{"compound": "Pd7Bi", "space_group": "Fm-3m", "method": "DFT (r2SCAN)", "absorption of a small sphere in water (400 to 700 nm) [μm²/μm³]": 14, "absorption of a small sphere in water (700 to 1350 nm) [μm²/μm³]": 3.5}
{"compound": "ordered Sc2PdIn0.5Ga0.5", "space_group": "R-3m", "method": "DFT (r2SCAN)", "mean Bader charge (Sc) [e]": 1.53, "mean Bader charge (Pd) [e]": -1.72, "mean Bader charge (In) [e]": -1.08, "mean Bader charge (Ga) [e]": -1.59}
{"compound": "Al2Si2O5(OH)4", "space_group": "Cc", "method": "r²SCAN+rVV10", "electron mass within layers [m_e]": 0.50, "electron density of states mass [m_e]": 0.49, "effective density of conduction states at 300 K [per cm³]": 8.5e+18, "distance to the next conduction band [eV]": 0.62, "hole mass [m_e]": 6.0, "hole mass within layers [m_e]": 4.0}
{"compound": "MgSnSb2", "space_group": "I-42d", "method": "r²SCAN+rVV10", "formation energy [eV per atom]": -0.19}
{"compound": "KNdS2", "space_group": "R-3m", "method": "r²SCAN+rVV10", "formation energy [eV per atom]": -2.15}
{"compound": "Ni2VBO6", "space_group": "Pnma", "method": "r²SCAN+U", "mean Bader charge (Ni) [e]": 1.38, "mean Bader charge (V) [e]": 2.35, "mean Bader charge (B) [e]": 2.42, "mean Bader charge (O) [e]": -1.26}
{"compound": "C13H7F6N5", "space_group": "C2/c", "method": "r²SCAN+rVV10", "calculated least direct gap [eV]": 3.37}
{"compound": "Ba2EuReO6", "space_group": "Fm-3m", "method": "DFT (r2SCAN)", "sizes of spin moments (with spin-orbit coupling, Eu) [μB]": 6.24, "sizes of spin moments (with spin-orbit coupling, Re) [μB]": 0.66, "net spin moment (with spin-orbit coupling) [μB per formula unit]": 7.91}
{"compound": "LiGa(CO3)2", "space_group": "R-3", "method": "DFT (r2SCAN)", "volume [Å³ per atom]": 9.0}
{"compound": "AgCr3O8", "space_group": "C2/m", "method": "r²SCAN+U", "bulk modulus [GPa]": 53}
{"compound": "BaYMg6", "space_group": "P-6m2", "method": "DFT (r2SCAN)", "mean Bader charge (Ba) [e]": 0.76, "mean Bader charge (Y) [e]": 1.09, "mean Bader charge (Mg) [e]": -0.31}
{"compound": "SmTbS3", "space_group": "Pnma", "method": "hybrid DFT (HSE06)", "remark": "4f levels left out", "calculated band gap [eV]": 1.50}
{"compound": "YNi6Ge4", "space_group": "P-6m2", "method": "DFT (r2SCAN)", "unscreened plasma energy of free electrons [eV]": 3.17, "least unscreened plasma energy over polarisations [eV]": 2.93, "lowest plasmon [eV]": 17.98, "sunlight absorbed by an opaque piece [%]": 45, "daylight through a 10 nm film [%]": 28, "width of hyperbolic range [eV]": 0.00}
{"compound": "CuPdCl4", "space_group": "P-1", "method": "r²SCAN+rVV10", "shear modulus [GPa]": 9.2, "Young's modulus [GPa]": 23.9, "Poisson ratio": 0.30, "density [g/cm³]": 3.91, "hydrostatic bulk modulus [GPa]": 16.6, "universal anisotropy index": 4.1}
{"compound": "K3CdPu2O9", "space_group": "P-3m1", "method": "DFT (r2SCAN)", "nearest neighbours (Pu–O) [Å]": 1.96, "nearest neighbours (Cd–O) [Å]": 2.27, "nearest neighbours (K–O) [Å]": 2.96}
{"compound": "NiCo2Ti3(PO4)6", "space_group": "R3", "method": "r²SCAN+U", "mean electron effective mass [electron masses]": 24.00}